First-principles data

* adsorbed CH3CH2O on Rh(111) with preadsorbed CO at 9.9 per nm², in-plane cell area 1.01 nm²: RPBE//rev-vdW-DF2 (remark: the same calculation in rev-vdW-DF2 missed its lab check on clean surfaces) formation energy taking CH4(g), H2O(g) and H2(g) as reference states 3.38 eV, change in adsorption energy relative to the clean surface (positive = weaker binding) 1.05 eV
* cyclo-C(CH2CH3)CH2CH2CH2CHCH_ads at the Ru(0001) surface: optB88-vdW//rev-vdW-DF2 (remark: the same calculation in rev-vdW-DF2 missed its lab check) formation energy w.r.t. CH4(g) + H2(g) 4.85 eV
* CH3N adsorbed on the Mo(321) surface: optB88-vdW//rev-vdW-DF2 (remark: the same calculation in rev-vdW-DF2 missed its lab check) formation energy taking CH4(g), NH3(g) and H2(g) as reference states -0.58 eV
* amorphous InGaZnO4 containing an O_i defect, at a site where it rests at charge 0 as a peroxide ion, with O bonded to Ga at 2.00 Å, Zn at 2.28 Å, and O bonded to Ga at 1.93 Å, Zn at 2.14 Å, In at 2.43 Å, Fermi level at the conduction band minimum, against ½O2: HSE (remark: a learned potential made the glass; not checked against measurements, and a related check on crystals missed; a single hole may be bound too weakly; one site in one model; a lower form of another sort isn't counted) formation energy in charge state -1 0.64 eV